Calculated properties

compound & space group & theory & worst-axis resistivity scaling figure of merit ρ0 × λ [×10⁻¹⁶ Ω m²] \\
\hline
orthorhombic Sn2InCuSe5 & Cmc21, orthorhombic & r²SCAN+rVV10 & 444 \\
monoclinic In7Rh4La3 & C2/m, monoclinic & r²SCAN & 47.8 \\